First-principles data

a-InGaZnO$_4$, O atom (bonded to 2 In, 1 Ga and 1 Zn; to 2 In and 1 Zn without the defect; 3.42 Å from the defect) at interstitial H (charge -1; as a hydroxyl; nearest metals Ga at 2.5 Å, Zn at 2.7 Å, In at 3.0 Å, In at 3.2 Å and Zn at 3.6 Å) by HSE06 on r2SCAN geometries (remark: such values missed their lab check; a learned potential made the glass; metals trap two of the electrons, and in HSE06 such forms are almost never as stable as charge +1; includes a lasting rearrangement of the glass) → quadrupole coupling C_Q of ¹⁷O 2.12 MHz